Simulation summary

Task: estimate the r²SCAN result for AlAs (F-43m) with C on 1.56% of the As sites (3.4×10²⁰ cm⁻³) (periodic array of neutral dopants, at the undoped r2SCAN lattice, no spin-orbit coupling) (remark: the same calculation in HSE06 missed its lab check).
Answer: hole effective mass from the plasma frequency 0.548 m_0 and unscreened Drude plasma energy 0.926 eV

Task: estimate the optB86b-vdW on r²SCAN geometries result for vacancy-mediated migration of In in ScAl (No. 221) (initial configuration In on Sc site plus V(Sc), ground-state pair has In shifted to the Al site) (remark: not checked against measurements; the host rearranges differently round the pair and the lone vacancy).
Answer: binding energy of the solute–vacancy pair (positive values mean binding) 0.25 eV

Q: What does HSE06 on r²SCAN geometries give for an O atom (bonded to 3 Ga; 3.11 Å from the defect) at an O vacancy holding two H (charge 0; as two H on metals; the missing O was bonded to 2 Ga and 1 Zn; nearest metals Ga at 1.8 Å, Ga at 1.9 Å, Zn at 2.4 Å, Zn at 2.6 Å and Ga at 3.4 Å) in gallium zinc oxide (amorphous, 1 Ga per 1 Zn) (remark: such values missed their lab check; a learned potential made the glass; includes a lasting rearrangement of the glass)?
A: The ¹⁷O QCC (C_Q) is 5.22 MHz.

Q: What does LAK on r²SCAN geometries give for an In atom (bonded to 5 O; 2.70 Å from the defect) at interstitial H (charge +1; as a hydroxyl; nearest metals Zn at 2.5 Å, Zn at 2.5 Å, In at 2.7 Å, In at 2.7 Å and In at 2.7 Å) in a-In–Ga–Zn–O with cation ratio In:Ga:Zn = 1:1:2 (remark: such values missed their lab check, which had only other elements; a learned potential made the glass; includes a lasting rearrangement of the glass)?
A: The ¹¹⁵In quadrupole coupling C_Q (eQV_zz/h) is -257 MHz.

Q: What does ωB97X-D3(BJ) give for the gas-phase ligand exchange MoF5 + Al(N(CH3)2)3 → Mo(N(CH3)2)F4 + Al(N(CH3)2)2F?
A: The transition-state entropy at 298 K and 1 bar (relative to the separated reactants, doublet path, step 2 of 2) is -217.7 J/(mol K) and the zero-point contribution to the transition-state enthalpy (relative to the separated reactants, doublet path, step 2 of 2) is 10.6 kJ/mol.

Q: What does ωB97M-V/SMD//B3LYP-D4 give for Si(SiH3)3-Br + HF2⁻ (Si-Br cleavage in water, cluster model of halogen-etched Si) (6 extra explicit H2O, [etchant] = 1 M, associative pathway) (remark: this method missed its lab check)?
A: The Gibbs free energy barrier at 25 °C (largest rise from the reactants or any preceding minimum) is 20.9 kJ/mol, the log10 of the pseudo-first-order Eyring rate constant per bond in s⁻¹ at 25 °C and 1 mol/L etchant is 9.1 and the common logarithm of the per-bond second-order rate constant k_2 in L mol⁻¹ s⁻¹ (Eyring theory, 25 °C, infinite dilution) is 9.1.

Q: What does transition-state theory on rev-vdW-DF2//r²SCAN+rVV10 give for the etch step (*Si)Si(OH)3 + H2O2(g) → *Si(OH) + Si(OH)4(g) (H2O2 breaking the last Si-Si back bond; once the site has reacted with 2 H2O) on H-terminated Si(110) (one H per surface Si atom) (cell area 1.25 nm²) (remark: r2SCAN+rVV10 missed its lab check on barriers; a lower path may exist)?
A: The base-10 logarithm of the reaction rate in s⁻¹ per unoccupied site, starting from the gaseous reactant at 1 Torr and 25 °C is -8.4, the base-10 logarithm of the reaction rate in s⁻¹ per unoccupied site, starting from the gaseous reactant at 1 Torr and 250 °C is -4.4, the base-10 logarithm of the reaction rate in s⁻¹ per unoccupied site, starting from the gaseous reactant at 1 Torr and 600 °C is -2.2, the log10 of the forward rate constant (s⁻¹) at 25 °C, starting from the adsorbed reactant is -5.4, the log10 of the forward rate constant (s⁻¹) at 250 °C, starting from the adsorbed reactant is 1.8 and the log10 of the forward rate constant (s⁻¹) at 600 °C, starting from the adsorbed reactant is 5.7.

Task: estimate the PBEsol + Landauer transport result for S at the (20-21)[1-210] symmetric tilt grain boundary in hcp Ru (substituting for Ru, 4.18 solute atoms per nm²) (remark: the same calculation in r2SCAN missed its lab check on pure metals' clean boundaries; may not be converged).
Answer: ΔRA relative to the clean boundary 0.227 fΩ m², RA product 0.699 fΩ m², average probability of electron reflection 51.1 % and Landauer–Büttiker conductance per unit area 0.7313 ×10¹⁵ S/m²